DFT results

r2SCAN+rVV10 predicts that C12H14N2O6S (C2/c) has a calculated min. direct gap of 4.13 eV.

HSE06 hybrid DFT predicts that Sr3CdF8 (I4/mmm) has a calculated min. direct gap of 7.37 eV and a bandgap calculated with spin–orbit coupling (SOC) of 7.29 eV.

HSE06 hybrid DFT gives La3PtO7 (Cmcm) a calculated min. direct gap of 0.55 eV.

HSE06 hybrid DFT predicts that trigonal Pa2N2S (P-3m1, #164) has a calculated min. direct gap of 0.30 eV.